Simulation summary

r2SCAN predicts that Pb substituting for Pt (next to 6 Bi) in Pt2Bi3Te (P-3) (1 in 12) has a lattice constant a of 8.227 Å, a lattice constant c of 5.590 Å, a mean distance from the doped site to its 6 nearest neighbours of 3.107 Å and a change in volume per atom of 0.959 %.